First-principles data

- HfO₂(1̄11) (monoclinic), bare then modified, O ⟶ 2 F at 3.1 nm⁻², recoil ejection of HfF from the surface, 16.55 eV recoil along the outward surface normal applied to HfF as a unit, bridging ligands included, 4 Hf-O, 2 Hf-F and 1 F-Hf surface bonds, Hf 1.78 Å beneath the topmost atom, 1.31 nm² supercell, T = 0 K, single MD trajectory, fragment taken as the kicked atoms with any ligands carried along, less any that detached: r2SCAN molecular dynamics (remark: may be off, as the trajectory didn't conserve energy well) peak retarding force on the leaving fragment 7.10 eV/Å, rise of the leaving fragment at the point of greatest force pulling it back 0.74 Å
- a-InGaZnO₄ with OH (reconstructed) + 0.9 HF nm⁻², recoil ejection of GaF from the surface, 13.96 eV recoil of GaF as a whole along the outward surface normal, 4 Ga-O bonds to the surface, Ga 1.70 Å below the highest atom, 1.16 nm² cell, 0 K, single trajectory, departing fragment = kicked atoms plus any ligands still attached, minus any atoms that broke away: r2SCAN molecular dynamics (remark: a learned potential made the glass) peak retarding force on the leaving fragment 5.33 eV/Å, rise of the leaving fragment at the point of greatest force pulling it back 1.87 Å